Calculated properties

At the HSE06 level, B2 ScCd (r2SCAN structure) shows a ρλ at constant λ of 12.1 ×10⁻¹⁶ Ω m².
At the r2SCAN with spin–orbit coupling level, BaSb2 (space group P21/m) (r2SCAN structure, axes b < a < c) (remark: without dispersion, so weakly bound layers or chains may lie too far apart; its Fermi surface is small, so slight doping could change this greatly) shows a ρ·λ (constant-MFP model, with ρ taken as 3/Tr σ) of 299 ×10⁻¹⁶ Ω m².
According to r2SCAN with spin–orbit coupling, MgAuGa (space group P-62m, #189) (r2SCAN structure) has a product of bulk resistivity and electron mean free path for current along a, with constant mean free path of 16.8 ×10⁻¹⁶ Ω m², a ρ₀λ product along c (constant mean free path approximation) of 12.8 ×10⁻¹⁶ Ω m² and a ρ·λ (constant-MFP model, with ρ taken as 3/Tr σ) of 15.2 ×10⁻¹⁶ Ω m².
According to r²SCAN, Hf4CuP (space group P4/mcc, #124) (r2SCAN structure) has a product of bulk resistivity and electron mean free path for current along a, with constant mean free path of 18.8 ×10⁻¹⁶ Ω m², a ρ₀λ product along c (constant mean free path approximation) of 12.5 ×10⁻¹⁶ Ω m² and a ρ·λ (constant-MFP model, with ρ taken as 3/Tr σ) of 16.1 ×10⁻¹⁶ Ω m².
At the r2SCAN with spin–orbit coupling level, fcc yttrium(II) hydride (r2SCAN structure) shows a ρλ at constant λ of 15.1 ×10⁻¹⁶ Ω m².
According to LAK, Ta5Ge3B (space group P63/mcm, #193) (r2SCAN structure) has a product of bulk resistivity and electron mean free path for current along a, with constant mean free path of 19.4 ×10⁻¹⁶ Ω m², a ρ₀λ product along c (constant mean free path approximation) of 12.4 ×10⁻¹⁶ Ω m² and a ρ·λ (constant-MFP model, with ρ taken as 3/Tr σ) of 16.3 ×10⁻¹⁶ Ω m².
At the r2SCAN with spin–orbit coupling level, NiAs-type CuSn (remark: not checked against measurements) shows a product of bulk resistivity and electron mean free path for current along a, with constant mean free path of 8.81 ×10⁻¹⁶ Ω m², a ρ₀λ product along c (constant mean free path approximation) of 10.3 ×10⁻¹⁶ Ω m² and a (ρ₀λ)_avg, average over transport directions, constant mean free path of 9.26 ×10⁻¹⁶ Ω m².
At the PBEsol level, ZrW2 (space group Fd-3m, #227) (r2SCAN structure) shows a ρλ at constant λ of 14.8 ×10⁻¹⁶ Ω m².
According to LAK, ScNiC2 (space group P4/nmm) (r2SCAN structure) has a product of bulk resistivity and electron mean free path for current along a, with constant mean free path of 13.8 ×10⁻¹⁶ Ω m², a ρ₀λ product along c (constant mean free path approximation) of 13.4 ×10⁻¹⁶ Ω m² and a ρ·λ (constant-MFP model, with ρ taken as 3/Tr σ) of 13.6 ×10⁻¹⁶ Ω m².
At the HSE06 level, B19 AuCd (space group Pmma, #51) (r2SCAN structure, axes b < a < c) shows a product of bulk resistivity and electron mean free path for current along a, with constant mean free path of 9.03 ×10⁻¹⁶ Ω m², a ρλ along the b axis at constant λ of 9.43 ×10⁻¹⁶ Ω m², a ρ₀λ product along c (constant mean free path approximation) of 9.85 ×10⁻¹⁶ Ω m² and a ρ·λ (constant-MFP model, with ρ taken as 3/Tr σ) of 9.42 ×10⁻¹⁶ Ω m².
According to PBEsol, α-tungsten diphosphide (r2SCAN structure, axes b < c < a) has a ρ·λ (constant-MFP model, with ρ taken as 3/Tr σ) of 25.9 ×10⁻¹⁶ Ω m².
At the PBEsol level, NiBe (space group Pm-3m) (r2SCAN structure) (remark: the lattice has imaginary phonons at 295 K in one or more functionals) shows a ρλ at constant λ of 7.15 ×10⁻¹⁶ Ω m².
At the r2SCAN with spin–orbit coupling level, MgIr3Si7 (space group R-3c, #167) (r2SCAN structure) shows a product of bulk resistivity and electron mean free path for current along a, with constant mean free path of 27.5 ×10⁻¹⁶ Ω m², a ρ₀λ product along c (constant mean free path approximation) of 30.1 ×10⁻¹⁶ Ω m² and a ρ·λ (constant-MFP model, with ρ taken as 3/Tr σ) of 28.3 ×10⁻¹⁶ Ω m².
At the PBEsol level, SrPt5 (space group P6/mmm, #191) (r2SCAN structure) shows a product of bulk resistivity and electron mean free path for current along a, with constant mean free path of 15.0 ×10⁻¹⁶ Ω m², a ρ₀λ product along c (constant mean free path approximation) of 9.47 ×10⁻¹⁶ Ω m² and a ρ·λ (constant-MFP model, with ρ taken as 3/Tr σ) of 12.5 ×10⁻¹⁶ Ω m².
At the r²SCAN level, Zr5AlSb3 (space group P63/mcm) (r2SCAN structure) shows a product of bulk resistivity and electron mean free path for current along a, with constant mean free path of 32.1 ×10⁻¹⁶ Ω m², a ρ₀λ product along c (constant mean free path approximation) of 27.9 ×10⁻¹⁶ Ω m² and a ρ·λ (constant-MFP model, with ρ taken as 3/Tr σ) of 30.6 ×10⁻¹⁶ Ω m².
At the LAK level, SrPdAs (space group P63/mmc, #194) (r2SCAN structure) shows a product of bulk resistivity and electron mean free path for current along a, with constant mean free path of 12.6 ×10⁻¹⁶ Ω m², a ρ₀λ product along c (constant mean free path approximation) of 229 ×10⁻¹⁶ Ω m² and a ρ·λ (constant-MFP model, with ρ taken as 3/Tr σ) of 18.4 ×10⁻¹⁶ Ω m².
At the HSE06 level, Mg4Ir7As6 (space group Im-3m) (r2SCAN structure) shows a ρλ at constant λ of 29.0 ×10⁻¹⁶ Ω m².
According to PBEsol, BaCd2 (space group Imma, #74) (r2SCAN structure, axes a < b < c) has a product of bulk resistivity and electron mean free path for current along a, with constant mean free path of 25.1 ×10⁻¹⁶ Ω m², a ρλ along the b axis at constant λ of 32.7 ×10⁻¹⁶ Ω m², a ρ₀λ product along c (constant mean free path approximation) of 31.2 ×10⁻¹⁶ Ω m² and a ρ·λ (constant-MFP model, with ρ taken as 3/Tr σ) of 29.3 ×10⁻¹⁶ Ω m².
At the r2SCAN with spin–orbit coupling level, AuCu3-type YPd3 (r2SCAN structure) shows a ρλ at constant λ of 16.6 ×10⁻¹⁶ Ω m².
At the LAK level, Sr2Pd2Al (space group Fdd2, #43) (r2SCAN structure, axes c < a < b) shows a product of bulk resistivity and electron mean free path for current along a, with constant mean free path of 35.2 ×10⁻¹⁶ Ω m², a ρλ along the b axis at constant λ of 22.8 ×10⁻¹⁶ Ω m², a ρ₀λ product along c (constant mean free path approximation) of 42.5 ×10⁻¹⁶ Ω m² and a ρ·λ (constant-MFP model, with ρ taken as 3/Tr σ) of 31.3 ×10⁻¹⁶ Ω m².
At the HSE06 level, Ni3Sn4 (space group C2/m, #12) (r2SCAN structure, axes b < c < a) shows a ρ·λ (constant-MFP model, with ρ taken as 3/Tr σ) of 13.9 ×10⁻¹⁶ Ω m².
At the PBEsol level, ZrPtGa (space group P-62c, #190) (r2SCAN structure) shows a product of bulk resistivity and electron mean free path for current along a, with constant mean free path of 86.0 ×10⁻¹⁶ Ω m², a ρ₀λ product along c (constant mean free path approximation) of 16.9 ×10⁻¹⁶ Ω m² and a ρ·λ (constant-MFP model, with ρ taken as 3/Tr σ) of 36.5 ×10⁻¹⁶ Ω m².
At the HSE06 level, purple plague (AuAl2) (space group Fm-3m) (r2SCAN structure) shows a ρλ at constant λ of 10.1 ×10⁻¹⁶ Ω m².
At the LAK level, ordered Mg0.5Cd0.5Ag (space group Fm-3m, #225) (remark: not checked against measurements) shows a ρλ at constant λ of 9.33 ×10⁻¹⁶ Ω m².